1. triclinic NaCo2(SO3)2(OH)·H2O [P-1]: r2SCAN+U+rVV10 m_e* (DOS) 11 m0, CB effective density of states at 300 K 9.8e+20 cm^-3, energy offset of the next same-spin conduction band 0.08 eV, exchange splitting between the conduction band minima of the two spin channels 0.15 eV, effective mass (holes) 6.2 m0, hole effective mass parallel to the layers 5.9 m0
2. monoclinic intermetallic Ba2Ag [C2/m]: r2SCAN Drude plasma energy ħΩ_p 2.26 eV, root-mean-square Fermi velocity 3.06 ×10⁵ m/s, ρ_0 × λ 31.9 ×10⁻¹⁶ Ω m², lowest plasma frequency ω_p 2.05 eV, maximum plasma frequency 2.62 eV, ρλ product along the best axis 23.9 ×10⁻¹⁶ Ω m²
3. rhombohedral rubidium neodymium indium iodide RbNdIn2I6 [R3]: r2SCAN+rVV10 (remark: 4f levels left out) hull distance 78 meV atom⁻¹, density 4.33 g/cm^3
4. monoclinic potassium thallium fluoride K2TlF3 [C2/m]: r2SCAN hull distance 19 meV atom⁻¹, cohesive energy (E_coh) 3.63 eV/atom, density 4.77 g/cm^3, formation energy with SOC -2.531 eV/atom
5. triclinic BaZr(IO3)6 [P-1]: r2SCAN non-SOC r2SCAN band gap 3.85 eV
6. tetragonal thallium barium lanthanum fluoride TlBa2LaF8 [I-4m2]: r2SCAN ΔH_f -3.89 eV/atom
7. rhombohedral intermetallic Ta3V8Pt [R3m]: r2SCAN K_0 211 GPa
8. SrAg2F6 [Cmcm]: r2SCAN average net Bader charge per Ag atom 1.24 e, average net Bader charge per Sr atom 1.74 e, average net Bader charge per F atom -0.70 e